Calculated properties

Within r2SCAN+rVV10, polar orthorhombic (Pca21) ZrO2 with Lu on 6.25% of the cation sites and compensating vacancies on 1.56% of the O sites ((111) film at -2% biaxial strain, one quasi-random Zr30Lu2O63 cell, single domain, axis 1 the long one and 3 along the polarization as counted from fluorite) (remark: not checked against measurements) is found to have a stiffness coefficient C44 of 84 GPa, a stiffness coefficient C55 of 87 GPa and a stiffness coefficient C66 of 121 GPa.
One N2 molecule in ZrO2 in the amorphous state (at one cell's bottleneck, in a ring of 6 Zr and 6 O atoms, centred 1.32 Å from the nearest atom of the undisturbed glass, closest contact N to O 2.09 Å) was studied in r2SCAN+rVV10 (remark: a learned potential made the glass; bonds of the glass change; for the intact gas, which may also react with the glass; a lower path may be missing), where its diffusion jump length λ equals 1.9 Å, its largest net host-atom displacement for the hop across the barrier equals 1.3 Å, its activation energy for that single hop out of the shallower well (coarser computational settings) equals 0.11 eV and its diffusion barrier of that individual hop from its more stable site, with coarser settings equals 2.26 eV.
Within r2SCAN+rVV10, the band of the antisymmetric Si-H stretch of SiH3 bonded to O (one mode per cell) at the reacting site before the step O-H* + O-SiH3* → (O)2SiH2* + H2 (earlier: SiH3(NiPr2) binds at O-H and loses NiPr2 as HNiPr2) on OH-terminated amorphous SiO2 (4.1 OH nm⁻²) (1.5 nm² cell) (remark: one small patch, and a learned potential made the glass) is found to have a mean bond distance of the stretching bonds of 1.477 Å and an interatomic force constant along the bond axis, from the Cartesian Hessian of 17.4 eV/Å².
Within PBE0-D3(BJ)/SMD//B3LYP-D4, the two-HF pathway for Si–N cleavage of the silicon nitride model cluster Si(NH2)2(OH)-NHSiH3 in water (3 further explicit waters, etchant at 1 mol/L, its parts already together, associative path) (remark: this method missed its lab check; probably overstates the barrier, as another protonated group would leave first; ωB97M-V's Si-N barriers are far below those from measured etch rates) is found to have a Gibbs free energy barrier at 25 °C (largest rise from the reactants or any preceding minimum) of 49.5 kJ/mol and a per-bond log10 TST rate (rate in s⁻¹) for 1 M preassociated etchant at T = 25 °C of 4.1.
the reaction N(CH3)2* → CH3NCH2* + H* on Hf/N-terminated HfN(100) was studied in r2SCAN+rVV10//rev-vdW-DF2 (remark: the same calculation in rev-vdW-DF2 missed its lab check; the program warned about an electronic state; the barrier may be too low, as DFT didn't follow the whole path), where its barrier height from the adsorbed reactant to the transition state equals 0.85 eV.
Within harmonic transition-state theory on r2SCAN+rVV10//rev-vdW-DF2, *SiH3Cl → *SiH3 + *Cl on C54-TiSi2(111) (Si-terminated) (remark: the same calculation in rev-vdW-DF2 missed its lab check on barriers; a pose with a barely broken bond is lower) is found to have a base-10 logarithm of the forward reaction rate constant in s⁻¹ at 200 °C of 8.9, a base-10 logarithm of the forward reaction rate constant in s⁻¹ at 300 °C of 9.2 and a base-10 logarithm of the forward reaction rate constant in s⁻¹ at 400 °C of 9.4.
Within DD-PBE0 on HSE06 geometries, F on O's site next to a vacancy of N in Si2N2O in Cmc21 (charge -1, spin 1/2, about C1 symmetry, nucleus: Si with 1 F at 1.68 Å, 2 N at 1.82 Å and 1 Si at 2.51 Å, with the most spin) (remark: the isotropic part lacks core polarization) is found to have a Fermi-contact hyperfine coupling a for silicon-29 of -258 MHz and an anisotropic HF interaction constant b for ²⁹Si (defined by A∥ = a + 2b) of -29.7 MHz.
the gas-phase ion-pair formation e⁻ + Co(MeCp)H → Co(MeCp)⁺ + H⁻ + e⁻ was studied in ωB97M-V//ωB97X-D3(BJ) (remark: not checked against measurements), where its Eth (thermochemical, 0 K) equals 8.81 eV.
gaseous Ir(CNMe) (name: (methyl isocyanide)iridium) was studied in ωB97M-V//ωB97X-D3(BJ), where its Ir 5d weight in the excess-electron MO of the relaxed anion equals 98 % and its root-mean-square orbital radius r_rms of the excess electron (relaxed anion) equals 1.1 Å.
H2O* + O* → 2 OH* on the Si-terminated CoSi2(111) surface was studied in rev-vdW-DF2 (remark: this method missed its lab check; no saddle, as the path falls straight to the products; the top lies below the separated reactants or products), where its activation energy along the proposed path, from separately adsorbed reactants equals -0.20 eV.
Within RPBE, Si on Al's site next to a vacancy of Al in Al in Fm-3m (in the lowest form on its migration path) (remark: a rival form or path lies close; the same calculation in PBEsol missed its lab check) is found to have a relaxation volume of -7.9 Å3.
Within transition-state theory on optB88-vdW//r2SCAN+rVV10, tricarbonyl(1,3-cyclohexadiene)ruthenium adsorbed on a full inhibitor layer of acetylacetone (enol) (bound by Hacac → C5H7O2* + ½ H2; 2.5 per nm²) on clean Ru(0001) surface (1.57 nm² cell, gas at 10 Pa) (remark: not checked against measurements; with estimated vibrations) is found to have a base-10 logarithm of the equilibrium fractional coverage of the intact adsorbate at 250 °C, without reactions of -6.3.
Within r2SCAN+rVV10, In/1H-MoS2 free-standing monolayer with one S2 double vacancy, both S atoms of a column removed (one In atom) (where it lands, in a periodic sheet of 79 atoms) is found to have a highest occupied molecular orbital (HOMO) energy with respect to the vacuum on the atom's side of the sheet of -5.18 eV and an energy of the lowest unoccupied state referenced to the atom-side vacuum level of -4.60 eV.
polar orthorhombic (Pca21) HfO2 with V on 3.12% of the cation sites and N on 1.56% of the anion sites (stress-free, one quasi-random Hf31VO63N cell, single domain, axis 1 the long one and 3 along the polarization as counted from fluorite) was studied in r²SCAN (remark: not checked against measurements), where its stress-form piezoelectric constant (e33) equals -1.41 C/m2, its stress-form piezoelectric constant (e31) equals -2.37 C/m2, its stress-form piezoelectric constant (e32) equals -1.70 C/m2, its stress-form piezoelectric constant (e15) equals -0.43 C/m2 and its stress-form piezoelectric constant (e24) equals 0.59 C/m2.
The removal of one surface atom as SiCl4(g) on β-Si3N4(0001) with 6.0 NH2 and 6.0 NH per nm², after adsorbing 4.0 HCl per nm² (1.50 nm² cell) was studied in rev-vdW-DF2//r2SCAN+rVV10 (remark: not checked against measurements; an upper bound), where its lowest removal energy found among the sites, with any ligands supplied by the surface equals 4.10 eV.
AuCu3-type ScGa3 (r2SCAN structure) was studied in HSE06 + Boltzmann transport with a constant mean free path (remark: the same calculation in r2SCAN missed its lab check), where its 295 K ordinary Hall coeff. (low field, − for electrons, + for holes) equals -1.92 ×10⁻¹⁰ m³/C.
The reaction Br* + H* → HBr(g) (recombinative desorption) at an adatom and the nearest rest atom (Si-Br and Ge-H) on otherwise clean Si(111)-2×2 with adatoms (1.54 nm² cell) was studied in r2SCAN+rVV10, where its ΔZPE of reaction (to separated products) equals -0.09 eV.
An ordered monolayer of the thiol C12H26S (R-SH → RS* + ½ H2, R = dodecyl) on bare Ag(111) surface (4.63 molecules per nm², 1 per cell) was studied in r2SCAN+rVV10 on rev-vdW-DF2 geometries (remark: not checked against measurements; without the metal adatoms that real thiolates bind), where its energy change per molecule on reaction of the gas with the uncoated surface (negative if energy is released) equals -1.80 eV.
Within rev-vdW-DF2//PBE0-D3(BJ), the gas-phase reaction NCCHO → HCN + CO (remark: not checked against measurements) is found to have a ΔrH(298 K) of 3.5 kJ/mol.
An O atom (neighbours Ga at 1.87 Å (which has 4 O), Zn at 1.97 Å (2 O), Zn at 1.99 Å (4 O), Zn at 2.17 Å (4 O); 2.87 Å from the defect) at an O vacancy (charge +1; the missing O was bonded to 1 Ga and 2 Zn; nearest metals Zn at 1.5 Å, Ga at 2.0 Å, Zn at 2.8 Å, Ga at 3.0 Å and Zn at 3.1 Å) in amorphous Ga-Zn oxide (Ga:Zn = 2:1) was studied in LAK on r2SCAN geometries (remark: a learned potential made the glass; this form is never the stable one in HSE06), where its spin-up minus spin-down s-electron count in the atomic PAW sphere equals 0.007 electrons and its p contribution to the atom's net spin in its projector augmented-wave (PAW) sphere equals 0.057 electrons.
Within PBE0-D3(BJ)//ωB97X-D3(BJ), the reactant complex of the gas-phase reaction Al(CH3CH(CH3)O)(CH3)2 + Si(O)(OSiH3)3 → Al(CH3CH(CH2)O)(CH3)2 + Si(OH)(OSiH3)3 (doublet; second reactant: a molecular model of a non-bridging oxygen, which is an Si-O radical; surface modeled: silica) (remark: not checked against measurements) is found to have an enthalpy change from the free reactants at 298 K of -278.7 kJ/mol.
Within r2SCAN+rVV10, polar orthorhombic Hf0.5Zr0.5O2 whose cation sites are 6.25% Y and 3.12% Ge, with 1.56% of the O sites vacant to compensate (stress-free, one quasi-random Zr15Hf14Y2GeO63 cell) is found to have an ECN(Ge) of 4.0, an average first-shell bond length of Ge of 1.809 Å, an ECN(O) of 3.3 and an average first-shell bond length of O of 2.121 Å.
Au adatom on a free-standing 1T-SnS2 monolayer with a nearest-neighbour S divacancy across the layer, one vacancy in the top and one in the bottom face (where it lands, in a periodic sheet of 46 atoms) was studied in r2SCAN+rVV10, where its highest occupied molecular orbital (HOMO) energy with respect to the vacuum on the atom's side of the sheet equals -5.51 eV and its energy of the lowest unoccupied state referenced to the atom-side vacuum level equals -5.26 eV.
thermal ALD of NiSi on Ni/Si-terminated NiSi(111) from Ni(iPr-amd)2, then Si2H6 (doses: 10 Pa for 2 s then 100 Pa for 10 s, with 5 s purges, iPr-amd: N,N'-diisopropylacetamidinate) was studied in a mean-field microkinetic model on rev-vdW-DF2 (worse than guessing on published processes) (remark: this model missed its lab check; growth from the precursor alone may be false; the precursor already loosens a ligand as it lands; the model has no sink for the precursor's carbon, so any that stays limits growth; no growth of NiSi, with solid SiC favoured; that may be false, as this functional puts deposition too far uphill), where its net number of Ni atoms deposited per unit area per cycle at 400 °C equals 0.00 atoms/nm² and its net number of Si atoms deposited per unit area per cycle at 400 °C equals 0.00 atoms/nm².